Calculated properties

- polar o-ZrO2 with 6.25% of the cations replaced by Sc and 1.56% of the O sites left vacant as compensation, (001) film, 0% biaxial strain, one Zr30Sc2O63 SQS: r2SCAN+rVV10 average Bader charge of Sc 2.12 e, average Bader charge of Zr 2.69 e, average Bader charge of O -1.35 e
- antipolar Pbca phase of Hf0.5Zr0.5O2 with Sc substituted on 6.25% of the cation sites and 1.56% of the O sites vacant for charge compensation, coherent with the (111) plane of the polar phase at -2% biaxial strain, in its own most stable orientation, one SQS supercell (Hf15Zr15Sc2O63): r2SCAN+rVV10 average Bader charge of Sc 2.11 e, average Bader charge of Hf 2.72 e, average Bader charge of Zr 2.68 e, average Bader charge of O -1.35 e